Task: estimate the PBEsol ΔSCF on r2SCAN geometries result for La on Hf's site next to Sn on Hf's site in monoclinic HfO2 (P21/c) (charge -1, atom: Sn with 6 O at 1.97 to 2.14 Å, part of the defect) (remark: such values missed their lab check, which had only other elements).
Answer: ΔE_B(Sn 3d) relative to Sn_Hf (q = 0) -0.26 eV

Task: estimate the HSE06 ΔSCF on r2SCAN geometries result for a Sn_C-N_C pair in diamond (C) (charge +1, atom: Sn with 6 C at 1.87 to 2.57 Å and 1 N at 1.91 Å, part of the defect) (remark: such values missed their lab check, which had only other elements; one k-point can split like atoms by about 0.3 eV).
Answer: ΔE_B(Sn 3d) relative to Sn_C (q = 0) 1.64 eV